## monoclinic Nb2O10TaV [Pm], at 6 GPa
r2SCAN results
direction-averaged hole mass mh (harmonic mean): 2.164 mₑ